DFT results

AlF on the (111) surface of molybdenum; optB88-vdW//rev-vdW-DF2 (remark: the same calculation in rev-vdW-DF2 missed its lab check on binding energies); ΔG of adsorption at 200 °C and a pressure of 10 Pa, harmonic adsorbate model -1.77 eV; ΔG of adsorption at 300 °C and a pressure of 10 Pa, harmonic adsorbate model -1.53 eV; ΔG of adsorption at 400 °C and a pressure of 10 Pa, harmonic adsorbate model -1.29 eV